When hexagonal V6Ca10O25 [P-6] is calculated with DFT (r2SCAN) (remark: has imaginary modes), the minimum phonon frequency (negative if imaginary) is -20 cm-1 and the phonon cutoff frequency is 956 cm-1. When tetragonal MgBi2O4 [P42/mbc] is calculated with DFT (r2SCAN) (remark: has imaginary modes), the minimum phonon frequency (negative if imaginary) is -13 cm-1 and the phonon cutoff frequency is 703 cm-1. When rhombohedral NbCuO3 [R-3c] is calculated with DFT (r2SCAN) (remark: has imaginary modes), the minimum phonon frequency (negative if imaginary) is -119 cm-1 and the phonon cutoff frequency is 792 cm-1. When monoclinic Bi2Ca2O2Se3 [C2/m] is calculated with DFT (r2SCAN) (remark: has imaginary modes), the minimum phonon frequency (negative if imaginary) is -25 cm-1, the phonon cutoff frequency is 558 cm-1 and the maximum ωLO(Γ) is 557 cm-1. When Ag3AsSe4 [P-43m] is calculated with r²SCAN+rVV10 (remark: has imaginary modes), the minimum phonon frequency (negative if imaginary) is -16 cm-1 and the phonon cutoff frequency is 244 cm-1. We ran r²SCAN+rVV10 on orthorhombic AuAgBaTe2 [Cmme] (remark: has imaginary modes) and found that its minimum phonon frequency (negative if imaginary) is -49 cm-1, its phonon cutoff frequency is 199 cm-1 and its maximum ωLO(Γ) is 198 cm-1. When tetragonal VNb2O6 [P42/mnm] is calculated with r²SCAN+U (remark: has imaginary modes), the minimum phonon frequency (negative if imaginary) is -68 cm-1 and the phonon cutoff frequency is 793 cm-1. When monoclinic ordered Sn0.5Si0.5PO4 [C2/m] is calculated with DFT (r2SCAN) (remark: has imaginary modes), the minimum phonon frequency (negative if imaginary) is -87 cm-1, the phonon cutoff frequency is 1247 cm-1 and the maximum ωLO(Γ) is 1247 cm-1.